Computed values

## InN2Y (I41/amd)
LDA results
theoretical energy band gap: 1.24 eV